* ZnMg5SSe5 (Pm): PET-OMat-S (machine-learned potential) lowest optical phonon at the zone centre (negative if imaginary) 45.88 cm⁻¹